Crystal  Symmetry  Method  Result  expt.
zirconium aluminum germanide (ZrAl₂Ge)  I4̄m2  r2SCAN  volume 17.1 Å³ per atom  -
CaTi2O4-type MgAl₂O₄  -  r2SCAN  shear modulus 134 GPa; Young's modulus 334 GPa  MgAl2O4 (cubic, Fd-3m): shear modulus = 108.5 GPa; MgAl2O4 (spinel, Fd-3m): Young's modulus = 237.9 GPa (ceramic, about 5% porosity, sintered)